{"formula": "a-SiO2 with 4.1 surface OH sites per nm²", "case": "band of the antisymmetric deformation of CH3 bonded to N (2 modes per cell) at the reacting site after the step (O)2Hf(NEtMe)2* + H2O → (O)2Hf(NEtMe)(OH)* + HNEtMe (earlier: Hf(NEtMe)4 binds at O-H and loses NEtMe as HNEtMe, then the grafted group loses NEtMe as HNEtMe to another O-H), cell area 1.5 nm²", "xc": "rev-vdW-DF2", "remark": "such values missed their lab check in r2SCAN+rVV10; one small patch, and a learned potential made the glass; the product may have lower forms", "intensity-weighted ⟨ν̃_harm⟩ [cm⁻¹]": 1433}